DFT results

* free-standing (110)-cut membrane of rutile-structured TiO2 (P42/mnm) comprising 6 cationic layers, p(2×1), clean surfaces, 1 Y on Ti sites plus 1 H interstitial per 38 Å², dopants one cation layer below the surface: LDA on r²SCAN+rVV10 geometries (remark: not checked against measurements) solution energy (taking up bixbyite Y2O3 and H2O and giving off rutile TiO2) 0.308 eV per Y, doping-induced change in the vacuum level difference (dopant-side surface minus opposite surface) 0.22 eV
* α-cristobalite SiO2(101) surface with a single-silanol density of 4.9 nm⁻², reaction O-Fe(C5H5)* + H2S → O-Fe(SH)* + CpH (co-reactant's ligand exchange; following O-H* + FeCp2 → O-Fe(C5H5)* + CpH; the grafted Fe is bonded to one O and one OH of the surface), A = 1.63 nm² per surface cell: transition-state theory on rev-vdW-DF2//r²SCAN+rVV10 (remark: r2SCAN+rVV10 missed its lab check on barriers; the products lie above the transition state) log10 of the rate constant in s⁻¹ from the adsorbed state at 300 °C 8.4, log10 of the rate constant in s⁻¹ from the adsorbed state at 400 °C 9.1
* the reaction H2O2* → OOH* + H* on Pt(111): harmonic transition-state theory on optB88-vdW//rev-vdW-DF2 (remark: the same calculation in rev-vdW-DF2 missed its lab check on barriers) lg(k_fwd/s⁻¹) at 200 °C 7.2, lg(k_fwd/s⁻¹) at 300 °C 8.0, lg(k_fwd/s⁻¹) at 400 °C 8.6, common logarithm of the rate constant of the back reaction in s⁻¹ per site, at 300 °C and unit coverages 9.7, reactive sticking coefficient at 300 °C (log10) -3.2
* anatase TiO2 supercell of 12 formula units with 4 Mg and 8 Sb substituting for Ti, configuration: lowest energy found, stress: zero, space group: Cm, axes: ideal anatase with a ≤ b: r²SCAN+rVV10 (remark: this method missed its lab check) frequency of the soft mode polarized along a 278 cm-1, ω_soft (E ∥ b) 288 cm-1, soft-mode wavenumber along c 425 cm-1, relative weight of the soft mode in the phonon part of the permittivity (E ∥ a) 0.19, fraction of the b-axis ionic permittivity due to the soft mode 0.37, Δε_soft/ε_ion along c 0.27
* reaction SiCl4* → SiCl3* + Cl* on Ni-terminated δ-Ni2Si(100) (axes b < a < c) precovered with 5.7 Cl per nm², in-plane cell area 1.05 nm²: harmonic transition-state theory on r²SCAN+rVV10//rev-vdW-DF2 (remark: the same calculation in rev-vdW-DF2 missed its lab check on clean surfaces' barriers; any barrier to entering the layer is left out; DFT didn't follow the whole path; may be too fast, as any rise to the separated fragments isn't counted) log10 of the reactive uptake coefficient at 300 °C, excluding site blocking by the layer -3.8
* Cu at the Σ9 (221)[1-10] symmetric tilt grain boundary in fcc Ir, 1.13 solute atoms per nm²: PBEsol (remark: the same calculation in r2SCAN missed its lab check) strongest-binding-site segregation energy, relative to the most stable site in bulk Ir (negative if bound) -0.22 eV
* amorphous oxide with a metal composition of In:Ga:Zn = 3:1:1, O atom (bonded to 3 In and 1 Zn; 3.06 Å from the defect) at an O vacancy holding two H (charge +2; as one H on metal and a hydroxyl; the missing O was bonded to 3 In and 1 Zn; nearest metals In at 2.1 Å, In at 2.2 Å, Zn at 2.7 Å, In at 2.7 Å and Zn at 2.9 Å): HSE06 on r²SCAN geometries (remark: such values missed their lab check; a learned potential made the glass) C_Q(¹⁷O) 1.45 MHz
* 4H-SiC (P6_3mc, hexagonal), phosphorus–phosphorus defect pair (P_C–P_Si), 4H polytype, charge +1, spin 1/2, on the hexagonal site of C and the quasi-cubic site of Si, about Cs symmetry, nucleus: Si with 4 C at 1.88 to 1.90 Å, 2.78 Å from the atom with the most spin: PBEsol on HSE06 geometries (remark: this charge is never the stable one; rough, as it's sensitive to the k-mesh; the isotropic part lacks core polarization) isotropic HFCC of ²⁹Si -0.86 MHz, axial spin-dipolar term b of the ²⁹Si A-tensor (A∥ = a_iso + 2b) -1.46 MHz